Calculated properties

Compound  Case  Method  Remark  Excess stress per surface in the direction of the 5.22 Å cell edge (positive values tensile) [N/m]  Excess stress per surface transverse to the 5.22 Å cell edge (positive values tensile) [N/m]  Absolute in-plane excess shear stress per surface parallel to the 5.22 Å cell edge [N/m]
isolated slab with 8 metal-atom layers built from bulk ferroelectric Pca21 HfO₂ in the (011) orientation  polar axis along c, 1 HCl adsorbed on each surface per 37 Å² cell  r2SCAN+rVV10  not checked against measurements; includes the effect of the field from its faces' net charge; it may have no barrier to the lower form; only metastable  -1.28  0.43  0.09